First-principles data

- ion-pair dissociation of gaseous NbCl into Nb⁺ and Cl⁻ by electron impact: B2GP-PLYP-D3(BJ)//ωB97X-D3(BJ) (remark: not checked against measurements; an atom's spin-orbit lowering may be too small) thermochemical onset at 0 K 7.73 eV
- aqueous cleavage of the Ge-O bond of GeH(GeH3)2-OH (a cluster model of germanium) by F⁻, 3 additional explicit water molecules, 1 M etchant, associative mechanism: ωB97M-V/C-PCM//B3LYP-D4 (remark: this method missed its lab check) Gibbs energy change ΔG for forming the prereaction complex from the separated reactants at 25 °C 27.9 kJ mol⁻¹, Gibbs energy change from the separated reactants to the first intermediate (adduct) at 25 °C 34.6 kJ mol⁻¹, relative Gibbs energy of the adduct INT2 (25 °C, separated reactants as zero) 70.8 kJ mol⁻¹, relative free energy of the product complex (PC) at 25 °C, with the sum of the isolated reactants set to zero 34.6 kJ mol⁻¹
- gaseous TaCl2Br2⁻, triplet, anion of: dibromodichlorotantalum: r2SCAN-D4//ωB97X-D3(BJ) (remark: the singlet is spin-contaminated, so the true gap is probably about twice this) E(singlet) − E(triplet) 0.30 eV
- amorphous InGaZnO4 of low density (4.75 g/cm³), O atom (of a hydroxyl; neighbours Ga at 2.04 Å (which has 5 O), In at 2.26 Å (5 O), In at 2.42 Å (6 O); H at 0.976 Å; 0.98 Å from the defect) at interstitial H (charge +1; as a hydroxyl; nearest metals Ga at 2.5 Å, In at 2.8 Å, In at 2.9 Å, In at 3.0 Å and In at 3.0 Å): r2SCAN meta-GGA (remark: such values missed their lab check; a learned potential made the glass; includes a lasting rearrangement of the glass) C_Q(¹⁷O) -5.41 MHz, η (EFG) 0.44
- reaction Ru(tmm)(CO)3* → Ru(CH2C(CH)CH2)(CO)3* + H* on Ru(0001) precovered with 3.1 tmm per nm², 1.59 nm² cell, tmm: trimethylenemethane: RPBE//rev-vdW-DF2 (remark: the reactant is unbound in this method, so this means little) ETS − EIS, with the adsorbed reactant as initial state 3.53 eV
- a Ga dangling bond (backed by three As) with added F near the interface of Al2O3 on In0.5Ga0.5As(110), 0.8 Å into the In0.5Ga0.5As from interface 2, the lower (110) face of In0.5Ga0.5As against Al2O3: r2SCAN meta-GGA (remark: one site in one model; shallow levels aren't counted; a lower structure may be missing; a nearby site is lower; a lower state of another sort isn't counted) thermodynamically stable charge state for all Fermi levels in the In0.5Ga0.5As gap 0.00 e
- amorphous mixed oxide of indium, gallium and zinc in the atomic proportions 1:1:2, O atom (bonded to 1 Ga and 3 Zn; to 1 Ga and 2 Zn without the defect; 2.42 Å from the defect) at interstitial H (charge -1; as H on metal; nearest metals Zn at 1.7 Å, Zn at 1.8 Å, Ga at 2.2 Å, Zn at 2.9 Å and Zn at 3.1 Å): r2SCAN meta-GGA (remark: not checked against measurements; a learned potential made the glass; usually not the lowest form at this charge; includes a lasting rearrangement of the glass; without the cell's charged background, about 0.2 eV higher per unit of positive charge; with the core hole its sign may differ) initial-state O 1s core-level binding energy shift relative to the O average in the defect-free film 0.15 eV, ΔEB(O 1s, initial state) with respect to the same site in the defect-free cell -0.03 eV
- fluorinated hexagonal wurtzite (P6_3mc) ZnO(10-10) with 11.9 F/nm², ligand transfer F* + SiHCl(CH3)2 → H* + SiFCl(CH3)2, which hands H to a top Zn atom (originally bonded to 4 F and 1 O), surface area of 1.34 nm² per cell: r2SCAN+rVV10 (remark: not checked against measurements; the surface is metastable, as it has a lower form) pre-reaction adsorption energy, negative for a bound state -0.65 eV, ΔE (separated reactants → separated products, most stable surface structure found) -0.37 eV
- the gas-phase ion-pair formation e⁻ + MoO(Me-amd)2 → MoO(Me-amd)⁺ + Me-amd⁻ + e⁻, Me-amd: N,N'-dimethylacetamidinato: PBE0-D3(BJ)//ωB97X-D3(BJ) (remark: not checked against measurements) thermochemical onset at 0 K 9.30 eV
- the reaction SiF3I* → SiF3* + I* on Si-terminated tetragonal MoSi2(112): RPBE//rev-vdW-DF2 transition-state energy referenced to the vapor-phase reactant 0.62 eV
- amorphous SiO2 with 4.1 OH/nm², 1-hexyne adsorbed, A = 1.45 nm² per cell: transition-state theory on HSE06-D3(BJ)//r2SCAN+rVV10 (remark: not checked against measurements; one patch of a glass that a learned potential made; the slab has a lower form) Arrhenius activation energy for molecular desorption (250 °C) 0.91 eV, log10[k_des,mol (s⁻¹)] at 150 °C 6.4, log10[k_des,mol (s⁻¹)] at 250 °C 8.5, log10[k_des,mol (s⁻¹)] at 350 °C 9.9, log10[k_des,mol (s⁻¹)] at 450 °C 10.9
- TaF5 adsorbed on Si-terminated TaSi2(10-12): detailed balance with unit sticking on optB88-vdW//rev-vdW-DF2 (remark: the same calculation in rev-vdW-DF2 missed its lab check on binding energies) lg(k_des/s⁻¹) at T = 200 °C 7.7, lg(k_des/s⁻¹) at T = 300 °C 9.1, lg(k_des/s⁻¹) at T = 400 °C 10.1
- one oxygen atom incorporated substitutionally on the tantalum sublattice 3.7 Å beneath the epsilon-TaN(10-11) surface terminated by nitrogen, O does not stay on-site when relaxed: r2SCAN+rVV10 on rescaled rev-vdW-DF2 geometries (remark: the same calculation in rev-vdW-DF2 missed its lab check on pure metals; metastable, as a structure with a displaced host atom lies over 1 eV lower) O_Ta defect formation energy with chemical potentials from gas-phase H2O minus H2 for O and the elemental solid for Ta 3.81 eV
- Pd2B (Pnnm): r2SCAN+rVV10//rev-vdW-DF2 (remark: not checked against measurements; counts from a falsely ferromagnetic state of an element) formation energy -0.27 eV per atom
- amorphous In-Ga-Zn oxide (In:Ga:Zn = 1:2:1), Ga atom (bonded to 4 O; 3.76 Å from the defect) at an O vacancy holding one H (charge -1; as H on metal; the missing O was bonded to 3 Ga; nearest metals In at 1.6 Å, Zn at 1.7 Å, In at 2.6 Å, Ga at 2.7 Å and Zn at 3.9 Å): r2SCAN meta-GGA (remark: such values missed their lab check; a learned potential made the glass; metals trap two of the electrons, and in HSE06 such forms are almost never as stable as charge +1; the sign means little, as η is near 1) ⁷¹Ga NMR quadrupolar coupling parameter C_Q 17.5 MHz, η (EFG) 0.97
- activated complex for nitrogen diffusion into the (111) face of NiSi terminated by nickel and silicon, axes b < a < c, the most weakly bound atom of an adsorbed layer of 5.2 N atoms/nm² (4 per cell), with the others left on the surface, between its most stable site on the surface and that up to 2.15 Å deep: rev-vdW-DF2 (remark: the layer reconstructs the surface, and other reconstructions may be lower) largest shift in a host atom's position caused by all nitrogen atoms in the cell 1.66 Å, N-induced host strain energy (supercell total for all N atoms) 3.36 eV
- amorphous oxide of In and Ga in the atomic ratio 1:2, In atom (neighbours O at 2.09, 2.11, 2.17 and 2.19 Å; H at 2.03 Å; nearest metal Ga at 2.90 Å; 1.8 Å from the defect) at an O vacancy holding one H (charge 0; as H on metal; the missing O was bonded to 2 In and 1 Ga; nearest metals In at 1.8 Å, Ga at 1.9 Å, In at 2.4 Å, Ga at 3.2 Å and Ga at 3.3 Å): LAK on r2SCAN geometries (remark: a learned potential made the glass; it may ionize in a larger cell; this form is never the stable one in HSE06) site-projected s spin magnetisation (PAW sphere) 0.016 electrons, p-electron spin moment of the atom within its PAW sphere 0.023 electrons, nd↑ − nd↓ in the atom's PAW sphere 0.013 electrons
- free-standing ZrO2 slab (parent phase: antipolar orthorhombic Pbca, orientation: (100), cation layers: 6), indices for (a, b, c) = (10.1, 5.3, 5.1) Å, 2 H2O(ads) per 27 Å² on each side: one-shot HSE06 on r2SCAN+rVV10 orbitals and geometries (remark: not checked against measurements; sensitive to the arrangement of H; the k-mesh can miss a band edge) IP (average of both sides) 8.12 eV, E_vac − E_CBM averaged over both faces 2.38 eV, calculated bandgap (counting any surface states) 5.74 eV
- the reaction Ti(N(CH3)2)2(NH2)(Cp)* → Ti(N(CH3)2)2Cp(NH)* + H* on N/Ti-terminated TiN(100): r2SCAN+rVV10//rev-vdW-DF2 (remark: this method puts whole depositions too far uphill) reaction energy relative to isolated adsorbed species, without coadsorbate interactions 0.27 eV
- Al–ligand bond scission in Al(N(CH3)2)3* giving Al(N(CH3)2)2* + N(CH3)2* on the Al/Ir termination of IrAl(110): harmonic transition-state theory on rev-vdW-DF2 (remark: this method missed its lab check on barriers) log10(kf/s⁻¹) at 200 °C 3.8, log10(kf/s⁻¹) at 300 °C 5.2, log10(kf/s⁻¹) at 400 °C 6.3, log10 kb (s⁻¹ per site, unit coverages) at 300 °C 4.5, base-10 logarithm of the reactive sticking coefficient at 300 °C 0.0
- the reaction PF2* → PF* + F* on Mo(110): optB88-vdW//rev-vdW-DF2 (remark: not checked against measurements) reaction energy relative to isolated adsorbed species, without coadsorbate interactions -1.30 eV
- unimolecular decomposition of RuOBr4(g) to RuBr4(g) and O(g): CCSD(T)//ωB97X-D3(BJ) (remark: not checked against measurements; some of this molecule's thresholds have a large triples correction) BDE at 0 K 3.53 eV
- rutile germanium dioxide (P42/mnm), C incorporated on the Ge sublattice (CGe): HSE06 hybrid DFT (remark: this charge state isn't settled) nearest-neighbour C–O distance, charge state 0 1.28 Å, distance of the C atom from the lattice site, charge 0 1.05 Å
- gas-phase ion-pair formation e⁻ + Rh(hfac)(CO) → Rh(CO)⁺ + hfac⁻ + e⁻, hfac: hexafluoroacetylacetonato: PBE0-D3(BJ)//ωB97X-D3(BJ) (remark: not checked against measurements) thermochemical onset at 0 K 7.48 eV